DFT results

DFT (r2SCAN) gives Co incorporated on the Ni sublattice (Co_Ni) in orthorhombic NiSnSb (space group Pmn2_1) (1 in 8) a density of states within about 0.4 eV of the Fermi level of 0.376 states/eV per atom. OFR2 predicts that Nb4W3C3N4 (space group P3m1) has a density of states within about 0.4 eV of the Fermi level of 0.193 states/eV per atom.